amorphous ternary oxide containing indium and gallium in a mole ratio of 1 to 5, Ga atom (bonded to 4 O; to 5 O without the defect; 3.43 Å from the defect) at an O vacancy holding one H (charge -1; as H on metal; the missing O was bonded to 1 In and 2 Ga; nearest metals In at 1.8 Å, Ga at 2.0 Å, Ga at 2.2 Å, Ga at 3.3 Å and Ga at 3.5 Å); r2SCAN (remark: not checked against measurements; a learned potential made the glass; metals trap two of the electrons, and in HSE06 such forms are almost never as stable as charge +1; without the cell's charged background, about 0.2 eV higher per unit of positive charge; with the core hole its sign may differ); initial-state Ga 1s binding-energy shift (relative to its element's mean in the defect-free film): 0.11 eV; initial-state Ga 1s binding-energy shift (relative to the same atom without the defect): 0.11 eV
α-Al₂O₃ (0001) (hydroxylated, bridging OH: 15.3 nm⁻²), surface O atom (bonded to H and 2 Al, and to In of the adsorbate; donating 2 H bonds to O; level with the adsorbate-free surface's top heavy atom; one of 3 alike) beside intact adsorbed InI3, 0.73 nm⁻² coverage; HSE06 ΔSCF on r2SCAN+rVV10 geometries (remark: its lab check passed, but had no case like this); core-level O 1s binding energy (from the vacuum level of the adsorbate-free surface, calibrated to one measured line): 535.74 eV; core-level O 1s binding-energy shift (relative to the substrate's own line): 1.59 eV
non-crystalline In–Ga–Zn oxide with [In]:[Ga]:[Zn] = 3:2:1, In atom (bonded to 5 O; 3.20 Å from the defect) at an O vacancy (charge 0; the missing O was bonded to 3 In and 1 Zn; nearest metals In at 1.9 Å, Zn at 1.9 Å, In at 2.1 Å, In at 3.2 Å and Zn at 3.5 Å); r2SCAN (remark: not checked against measurements; a learned potential made the glass; it may ionize in a larger cell; with the core hole its sign may differ); initial-state In 1s binding-energy shift (relative to its element's mean in the defect-free film): 0.71 eV; initial-state In 1s binding-energy shift (relative to the same atom without the defect): 0.31 eV
elementary step SiCl₂OCH(CH₃)₂* → SiClOCH(CH₃)₂* + Cl* at the Si/Ti-terminated (0001) surface of Ti₅Si₃; r2SCAN+rVV10//rev-vdW-DF2 (remark: the same calculation in rev-vdW-DF2 missed its lab check; run without spin, with rev-vdW-DF2's change with spin added; the program warned about an electronic state; further bonds break past the saddle); activation barrier from the adsorbed reactant: 0.92 eV